Within r2SCAN+rVV10, a surface Si atom (bonded to 3 Si, and to Pt of the adsorbate; 0.2 Å below the adsorbate-free surface's top heavy atom) beside intact adsorbed Pt(MeCp)Me3 on bare Si(100), with buckled dimers (p(2×2)) (coverage 0.85 per nm²) (remark: partly dissociated, with a bond stretched by over 18%; at best metastable, as a reacted form is lower) is found to have a smallest bond length d(Si–Si) of 2.36 angstrom, a longest Si–Si bond length of 2.42 angstrom and a bond length between surface Si and adsorbate Pt of 2.45 angstrom.